DFT results

DFT-r2SCAN predicts that the (001) surface of SrAl2Si2 (I4/mmm) has an E_vac − E_F of 1.9 eV.
DFT-r2SCAN gives the NiSrSi(101) surface (Pnma) (spin polarisation off) an E_vac − E_F of 2.4 eV.
r²SCAN+rVV10 gives the AuMoTa2(111) surface (Fm-3m) an E_vac − E_F of 4.3 eV.
DFT-r2SCAN predicts that the Hg5Pd3Cs(0001) surface (P6/mmm) has an E_vac − E_F of 2.4 eV.